Computed values

Formula  Space group  Case  Theory  Remark  Result
BiNiAu  F-43m  Ag_Ni, 1 in every 8 substituted  PBEsol  -  substitution energy 0.37 eV
(010)-oriented Zn2Ca3Si4 surface  C2/m  4.1 Å thick layer  LDA  doubtful  work function φ 3.88 eV
Ag3LiBr4  I-42m  Va_Li×, vs. pure elements, 32 atoms/cell  r2SCAN  -  E_form 3.66 eV
Ba3Sr3Sn2O2  R-3m  -  MACE-MPA-0 (machine-learned potential)  -  enthalpy of formation -1.50 eV per atom
Hg2Cd2SSe3  P3m1  Va_Se× (site 2 of 3), vs. pure elements, 32 atoms/cell  r2SCAN  -  E_form 1.92 eV
β-Mn-type Al2Mo3C  -  -  PBEsol  -  density of states within about 0.4 eV of the Fermi energy 0.665 states/eV per atom
Al4GaBa2Si3  P-4m2  -  r2SCAN  doubtful  density of states within about 0.4 eV of the Fermi energy 0.305 states/eV per atom
GaAlB2P4  Cm  (010) surface, 3.5 Å film  optB88-vdW  -  electron affinity χ 4.28 eV
Au5Ca4Si3  Cm  Va_Ca× (next to 6 Au, 4 Ca and 6 Si), vs. pure elements, 36 atoms/cell  PET-OMAD-S (machine-learned potential)  -  E_form 2.68 eV
L11 PtCu  R-3m  Al substituting for Cu, 1 in 16  r2SCAN  -  density of states within about 0.4 eV of the Fermi energy 0.460 states/eV per atom
Ni2Co7Ir  C2/m  -  MACE-MPA-0 (machine-learned potential)  -  enthalpy of formation 0.04 eV per atom
FeTlF6  R-3  Li_i×, 32-atom simulation cell  PBE0  doubtful: the moment doesn't fit the electron count, so bands are partly filled on this k-mesh  theoretical widest DOS gap near the Fermi level EF 3.754 eV; theoretical HOMO-LUMO gap 0.000 eV; net spin magnetisation per cell 19.25 μB; highest spin moment of any atom 4.301 μB
TiSiSb  P4/nmm  (100) surface, 7.2 Å film  SOGGA  -  work function φ 4.25 eV
Zn2Ge3O8  C2/m  -  HISS  -  theoretical electronic band gap 5.31 eV
AlZn2AgSc4  R-3m  Sc_Al×, 32-atom simulation cell  optB88-vdW  -  density of states within about 0.4 eV of the Fermi energy 1.025 states/eV per atom
Sc3S2  R-3c  -  PBEsol  -  lowest optical-branch frequency at the BZ center (negative for an imaginary mode) 71.19 1/cm
HfTiCrIr  I4/mmm  -  MACE-MPA-0 (machine-learned potential)  -  transverse wave speed cT in a polycrystalline solid 2.191 km/s; θD^el 292.1 K
Ta3ZrSi4C8  P1  -  r2SCAN  -  average distance d_avg from Zr to the 5 nearest atoms 2.251 Å
Cu2V3  I4/mmm  Zn_Cu, 1 in every 10 substituted  LDA  -  density of states within about 0.4 eV of the Fermi energy 0.785 states/eV per atom
(001)-oriented RhTi3 surface  Cmcm  8.8 Å thick layer  rev-vdW-DF2  doubtful: it includes the strain energy of another functional's geometry  surface formation energy 2.23 J/m2
(100)-oriented CuAuSrGe2 surface  I-4m2  6.5 Å thick layer  r2SCAN  -  density of states within about 0.2 eV of the Fermi energy 0.441 states/eV per atom
rhombohedral beta-CuCNS  -  Te_N, 1 in every 13 substituted  r2SCAN  -  net spin magnetisation per cell 1 μB; highest spin moment of any atom 0.385 μB
MnCa2O4  Cmce  Va_O× (6-fold site), 28-atom simulation cell  DD-r²SCANH  not the ground state  theoretical widest DOS gap near the Fermi level EF 0.644 eV; theoretical HOMO-LUMO gap 0.000 eV; net spin magnetisation per cell 14 μB; highest spin moment of any atom 3.515 μB
Al4GaP4As  Imm2  -  PBEsol  doubtful  CBM effective mass 0.32 m₀
(100)-oriented MnKF3 surface  P21/m  8.8 Å thick layer  HSE06  not the ground state  net magnetization 1.00 μ_B/atom
Al2Ag2STe3  C2  -  PBEsol  doubtful  one-third of the trace of the high-frequency dielectric tensor 8.481; zero-frequency electronic refractive index (directional average) 2.912
ZnCdMg2Te4  Cm  -  PBEsol  -  theoretical widest DOS gap near the Fermi level EF 1.378 eV; theoretical HOMO-LUMO gap 1.378 eV
Rh2SrB2N  I4/mmm  Va_B×, 30-atom simulation cell  r²SCAN+SOC  -  density of states within about 0.4 eV of the Fermi energy 0.461 states/eV per atom
ZnB2CrO6  R-3  O_i×, 40-atom simulation cell  PBEsol  -  density of states within about 0.4 eV of the Fermi energy 0.310 states/eV per atom; spin polarization ratio near the Fermi energy 99.78 %; net spin magnetisation per cell 8 μB; highest spin moment of any atom 1.885 μB
(11-20)-oriented MoTi3C3N surface  R3m  4.5 Å thick layer  r2SCAN  -  avg. NN distance rNN 2.055 Å; slab thickness d between the centres of the outermost atoms 3.179 Å; smallest interatomic separation 1.999 Å
Pd6Ca2Sb3  P-62m  -  PBEsol  without LO-TO splitting  maximum zone-center phonon frequency (no LO-TO splitting) 224 1/cm
TiF3  Pm-3m  -  PBEsol+DMFT  -  largest long-lived d-shell local moment in the paramagnetic state 0.973 μB; maximum instantaneous local moment of a d shell 1.210 μB